Computed values

Crystal  Symmetry  Case  Functional  Remark  Result
trigonal VSnSe4 (vanadium tin selenide)  P-3m1  -  PBE+D3(BJ)  -  near-Fermi-level density of states (DOS, window half-width ≈ 0.4 eV) 0.482 states/eV per atom; spin polarization ratio near the Fermi energy 69.63 %; largest single-site spin moment (m_max) 1.329 Bohr magnetons
orthorhombic Nb3WSi8 (niobium tungsten silicide)  Immm  -  PBE  -  near-Fermi-level density of states (DOS, window half-width ≈ 0.4 eV) 0.284 states/eV per atom
WTa3Se4Te4  P3m1  -  LAK  doubtful  near-Fermi-level density of states (DOS, window half-width ≈ 0.4 eV) 0.526 states/eV per atom
orthorhombic Al4B4N7Sb  Pmm2  -  r2SCAN+rVV10  -  near-Fermi-level density of states (DOS, window half-width ≈ 0.4 eV) 0.060 states/eV per atom
rhombohedral MgTi4O8 (magnesium titanium oxide)  R-3m  (0001)-plane biaxial strain: +1.5%  GFN1-xTB (tight binding)  -  near-Fermi-level density of states (DOS, window half-width ≈ 0.4 eV) 0.645 states/eV per atom; elastic strain energy 3.217 meV atom⁻¹; average in-plane normal stress (+ tensile, − compressive) 3.351 GPa
monoclinic MoTa3O8 (molybdenum tantalum oxide)  Cm  external pressure of 6 GPa  PBEsol  -  near-Fermi-level density of states (DOS, window half-width ≈ 0.4 eV) 0.223 states/eV per atom
trigonal Nb2Mo2SSe7  P3m1  -  optB88-vdW  -  near-Fermi-level density of states (DOS, window half-width ≈ 0.4 eV) 0.385 states/eV per atom
WTi3Te8  Imm2  -  rev-vdW-DF2  -  near-Fermi-level density of states (DOS, window half-width ≈ 0.4 eV) 0.709 states/eV per atom
iodine  -  2D sheet  MS2  -  near-Fermi-level density of states (DOS, window half-width ≈ 0.4 eV) 0.439 states/eV per atom
trigonal Zr2WMoS8 (zirconium tungsten molybdenum sulfide)  P3m1  external pressure of 3 GPa  LDA  doubtful  near-Fermi-level density of states (DOS, window half-width ≈ 0.4 eV) 0.176 states/eV per atom
rhombohedral Cr2CN  R-3m  ↑↓↑↓ spin stacking of (0001) planes  PBEsol  doubtful  near-Fermi-level density of states (DOS, window half-width ≈ 0.4 eV) 0.884 states/eV per atom
α-silver(II) fluoride  -  (001)-plane biaxial strain: +3%  optB88-vdW  -  near-Fermi-level density of states (DOS, window half-width ≈ 0.4 eV) 0.551 states/eV per atom; elastic strain energy 6.096 meV atom⁻¹; average in-plane normal stress (+ tensile, − compressive) 3.191 GPa
Mo2RuCuAl8  Pmm2  +1% biaxial strain in the (001) plane  PBE  -  near-Fermi-level density of states (DOS, window half-width ≈ 0.4 eV) 0.475 states/eV per atom
orthorhombic intermetallic Ru11Rh  Amm2  (010)-plane biaxial strain: -2.4%  PBEsol  -  near-Fermi-level density of states (DOS, window half-width ≈ 0.4 eV) 0.781 states/eV per atom; elastic strain energy 36.06 meV atom⁻¹; average in-plane normal stress (+ tensile, − compressive) -18.65 GPa
tetragonal IrCo2PdSi8 (iridium cobalt palladium silicide)  P4/mmm  -  PBEsol  -  near-Fermi-level density of states (DOS, window half-width ≈ 0.4 eV) 0.283 states/eV per atom
Ta2NbCo9  P4/mmm  +1.5% uniaxial strain along [110]  PBE  -  near-Fermi-level density of states (DOS, window half-width ≈ 0.4 eV) 1.091 states/eV per atom; elastic strain energy 2.925 meV atom⁻¹; uniaxial normal stress (compression negative) 5.216 GPa
orthorhombic intermetallic Na9Ga4  Cmcm  -  LDA  -  near-Fermi-level density of states (DOS, window half-width ≈ 0.4 eV) 0.404 states/eV per atom
CuRh2Se4  Fd-3m  -  PBE  doubtful: the average over energy may be far from the value at the Fermi level itself, and can even change the other way  near-Fermi-level density of states (DOS, window half-width ≈ 0.4 eV) 0.444 states/eV per atom
cubic spinel CuRh2O4  -  (001)-plane biaxial strain: +1%  revPBE  doubtful  near-Fermi-level density of states (DOS, window half-width ≈ 0.4 eV) 0.665 states/eV per atom
orthorhombic intermetallic Ti2TaCo6Pt3  Pmm2  -  AM05  -  near-Fermi-level density of states (DOS, window half-width ≈ 0.4 eV) 0.909 states/eV per atom
monoclinic Pt6CoNiSi8 (platinum cobalt nickel silicide)  Cm  (001)-plane biaxial strain: +3%  PBEsol  -  near-Fermi-level density of states (DOS, window half-width ≈ 0.4 eV) 0.297 states/eV per atom; average in-plane normal stress (+ tensile, − compressive) 8.656 GPa
trigonal intermetallic TaNb3Co8  P3m1  FM state  r2SCAN  -  near-Fermi-level density of states (DOS, window half-width ≈ 0.4 eV) 1.317 states/eV per atom; spin polarization ratio near the Fermi energy -12.32 %; largest single-site spin moment (m_max) 1.465 Bohr magnetons
monoclinic VNbO4 (vanadium niobium oxide)  P21  non-spin-polarized  AM05  -  near-Fermi-level density of states (DOS, window half-width ≈ 0.4 eV) 0.701 states/eV per atom
cubic Co3N4 (cobalt nitride)  Fd-3m  -  WC  -  near-Fermi-level density of states (DOS, window half-width ≈ 0.4 eV) 0.764 states/eV per atom